DFT results

Within PBEsol, Pd9Pb (space group Cmmm) (compare: mixture) is found to have a GGA-PBEsol bandgap Eg of 0.00 eV.
Within PBEsol, Ag1 B3 Zr2 (space group R3̄m, No. 166) (compare: mixture) is found to have a GGA-PBEsol bandgap Eg of 0.00 eV.